Simulation summary

Crystal & Space group & System & Method & Remark & Isotropic ⁷³Ge hyperfine constant [MHz] & b(⁷³Ge) (hyperfine tensor with A∥ = a + 2b) [MHz] \\
\hline
diamond-cubic Ge & Fd$\bar{3}$m, No. 227 & In$_\text{Ge}$-V$_\text{Ge}$, at the measured lattice, charge 0, spin 1/2, about C2h symmetry, nucleus: Ge with 4 Ge at 2.45 to 2.49 Å, 2.49 Å from the atom with the most spin, mean of 2 alike & r2SCAN on HSE06 geometries & probably depends on the cell's size; sensitive to the k-mesh; rough, as it's sensitive to the k-mesh; the isotropic part lacks core polarization & -8.23 & -0.22 \\
quartz-type GeO$_2$ & - & Al$_\text{Ge}$-N$_\text{O}$, charge +1, spin 1/2, about C1 symmetry, nucleus: Ge with 4 O at 1.72 to 1.88 Å, 2.92 Å from the atom with the most spin & DD-PBE0 on HSE06 geometries & the isotropic part lacks core polarization & 4.90 & -0.24 \\